{"formula": "OH-terminated m-ZrO2(-111) (4.5 bridging OH nm⁻²)", "case": "surface Zr atom (bonded to 6 O; 1.3 Å below the adsorbate-free surface's top heavy atom) beside the adsorbed product of the step OH* + aniline → NHPh* + H2O, adsorption density 0.75 nm⁻²", "xc": "HSE06 ΔSCF on r2SCAN+rVV10 geometries", "remark": "its lab check passed, but had no case like this; its calibration, in a metal, may not carry over; the product may have lower forms; less sure for a transition metal in a compound", "core-level Zr 3d5/2 binding energy (from the vacuum level of the adsorbate-free surface, calibrated to one measured line) [eV]": 186.55}